- ordered In0.5Al0.5P (space group P-4m2): RPBE+D3 theoretical width of the largest electronic gap close to E_F 1.729 eV, theoretical HOMO-LUMO gap 1.729 eV; vs measured: In0.5Al0.5P (alloy, F-43m): smallest direct gap = 2.61 eV (film, 6e+17 carriers per cm³, p-type cladding layer in laser structure, photoreflectance)